Crystal & Symmetry & Case & Functional & Remark & Result \\
\hline
amorphous Si₃₀B₈O₇₂ (borosilicate glass, 4 B : 15 Si) & - & one N2 molecule & r2SCAN+rVV10 & not checked against measurements; the glass is a bond-switching model & energy barrier for permeation from the gas phase to the highest saddle point on the most favourable path through the glass, median across 5 simulation cells 0.70 eV; E_perm incl. ZPE (top of easiest path through the glass vs. free gas, median of 5 cells) 0.74 eV; median E_a for diffusion (highest transition state on the easiest route through the glass vs. the most stable site, n = 5 cells) 1.00 eV; migration energy E_m including zero-point energy (highest point of the easiest path across the glass, relative to the most stable site, 5-cell median) 1.02 eV \\
HfZrO₄ & P-1 & substitutional Rh on the Zr site (RhZr), ordered alloy & r2SCAN & the spin is unsure & number of singly occupied orbitals in the +2 charge state 3; number of singly occupied orbitals in the +1 charge state 2; number of singly occupied orbitals in the 0 charge state 1; number of singly occupied orbitals in the -1 charge state 0.0; number of singly occupied orbitals in the -3 charge state 0.0; number of singly occupied orbitals in the -5 charge state 0.0 \\
a-Ga₂O₃ & - & reaction Ga-O + H2S → Ga-SH + H-O of one molecule with one Ga-O bond, lowest value found among bonds of this type & r2SCAN on r2SCAN+rVV10 geometries & the same calculation in r2SCAN+rVV10 missed its lab check on reaction energies; a learned potential made the glass; the search is unsure in glasses with a metal; the attacked bond doesn't fully break & reaction energy ΔE referenced to the isolated molecule and the bare glass, negative if favorable -0.64 eV \\
gaseous Mo(OSi(NH2)3)(N(CH3)2)3 & - & - & ωB97M-V//ωB97X-D3(BJ) & - & spin-state splitting (singlet minus triplet) 7.6 kJ/mol \\
SrTiO₃ (perovskite, 8 f.u. cell, 4 Ca in place of Sr) & - & +2% equibiaxial strain in the (111) film plane, single quasirandom cell in space group P1, a ≤ b ≤ c in the pseudocubic frame & r2SCAN+rVV10 & not checked against measurements & unit-cell dimension a 3.884 angstrom; lattice parameter b 3.898 angstrom; cell length c 3.936 angstrom; V/Z 59.56 Å3 \\
O_i near the Al₂O₃/GaN(0001) interface & - & 0.0 Å into the GaN from interface 2, the N face, (000-1), of GaN against Al2O3, bonded to 3 Ga at charge +2, bonded to 3 Al at charge -2 & r2SCAN & one site in one model; includes a wider rearrangement of the stack; the defect moves or rebonds away from this site; its depth differs with its charge; the same calculation in HSE06 missed its lab check & +2/0 CTL relative to the GaN VBM 0.83 eV \\
amorphous In-Ga-Zn oxide (In:Ga:Zn = 5:1:6) & - & In atom (bonded to 5 O; 3.64 Å from the defect) at interstitial H (charge +1; as a hydroxyl; nearest metals Zn at 2.4 Å, In at 2.5 Å, In at 2.6 Å, In at 2.7 Å and In at 3.0 Å) & r2SCAN & not checked against measurements; a learned potential made the glass; the structure isn't a minimum in HSE06; without the cell's charged background, about 0.2 eV higher per unit of positive charge; with the core hole its sign may differ & In 1s binding energy shift in the initial-state approximation, relative to the In mean in the pristine film 0.32 eV; change in the atom's initial-state In 1s binding energy on introducing the defect 0.15 eV \\
Mo & Im-3m & cleavage through a sheet of V on Mo sites in the (100) plane, 2.52 V per nm² or 1 per 4 primitive cells of the plane, neutral cell, cut between atomic planes 1.58 Å apart & PBEsol on rescaled r2SCAN geometries & the same calculation in r2SCAN missed its lab check; may be of another magnetic state & change in relaxed cleavage energy per vanadium atom (energy of segregation from the crystal to the cleaved surface, negative means embrittlement) 0.27 eV; relaxed (W_sep − W_sep,pure)/W_sep,pure 1.5 % \\
ZrO₂:(Ge,Ti) in the polar Pca2₁ phase, on 6.25% and 6.25% of cation sites respectively & - & all stresses relaxed to zero, one SQS model Zr₂₈Ge₂Ti₂O₆₄, homogeneous (not domain-wall) switching with polar and spacer layers swapped & PBEsol & the same calculation in r2SCAN+rVV10 missed its lab check; the polar phase is strongly distorted; real films switch at far lower fields & E_c,int from the path's maximum slope, forward direction 4.1 MV/cm; backward intrinsic coercive field (maximum-slope estimate from the switching path) 4.5 MV/cm \\
Al(CH3CH(CH2)CH3)3I adsorbed on Al/Cu-terminated θ-CuAl2(101) & - & - & r2SCAN+rVV10//rev-vdW-DF2 & the same calculation in rev-vdW-DF2 missed its lab check & formation energy referenced to solid Al and gas-phase CH₄, HI and H₂ 5.97 eV \\
one V adatom on free-standing monolayer 1T-PtSe₂ with one Pt vacancy & - & adsorbed from above & r2SCAN+rVV10 & this method missed its lab check & out-of-plane position relative to the sheet centre plane 2.72 angstrom \\
free-standing ZrO₂ slab (parent phase: tetragonal P42/nmc, orientation: (100), cation layers: 8) & - & top and bottom surfaces each with 3 H₂O added per 37 Å², Miller indices of the 3.6 × 3.6 × 5.2 Å cell & PBEsol on r2SCAN+rVV10 geometries & not checked against measurements; it may have no barrier to the lower form; only metastable & relative energy (references: bulk monoclinic P21/c and free H₂O, 0 K) 2.6 meV per cation \\
clean β-Si₃N₄(0001) surface & - & C atom (in C5HF6O2; bonded to 3 F and C; one of 2 alike) of reacted hexafluoroacetylacetone (enol) (split into C5HF6O2 (on N and Si) and H (on N)), surface concentration Γ = 0.67 nm⁻² & HSE06 ΔSCF on r2SCAN+rVV10 geometries & its lab check passed, but had no case like this; the surface is metastable, as it has a lower form; other products may be lower & binding energy E_b of the carbon 1s level with respect to the vacuum level of the surface without adsorbates (calibrated to one measured line) 297.36 eV \\
Ga-Zn-O in the amorphous phase (Ga:Zn at. ratio 2:1) & - & O atom (bonded to 3 Ga; 3.94 Å from the defect) at interstitial H (charge -1; as a hydroxyl; nearest metals Zn at 2.3 Å, Ga at 2.5 Å, Ga at 3.1 Å, Zn at 3.4 Å and Ga at 3.4 Å) & r2SCAN & such values missed their lab check; a learned potential made the glass; metals trap two of the electrons & NQCC C_Q for ¹⁷O 3.79 MHz; η (EFG) 0.54 \\
Ga-Zn-O in the amorphous phase (Ga:Zn at. ratio 5:1) & - & Ga atom (neighbours O at 1.78, 1.79 and 1.83 Å; H at 1.70 Å; nearest metal Ga at 2.90 Å; 1.7 Å from the defect) at an O vacancy holding one H (charge +1; as H on metal; the missing O was bonded to 2 Ga and 1 Zn; nearest metals Ga at 2.0 Å, Ga at 2.0 Å, Zn at 2.6 Å, Ga at 3.1 Å and Ga at 3.3 Å) & HSE06 on r2SCAN geometries & such values missed their lab check; a learned potential made the glass & nuclear quadrupole coupling constant C_Q of ⁷¹Ga 24.8 MHz; η (EFG) 0.20 \\
wurtzite ZnS with Ca on 8.33% of the cation sites & - & stress-free, one quasi-random Zn44Ca4S48 cell, single domain & LDA & not checked against measurements & stiffness tensor element c11 121 GPa; stiffness tensor element c12 65 GPa; stiffness tensor element c13 54 GPa; stiffness tensor element c33 117 GPa; stiffness tensor element c44 26 GPa \\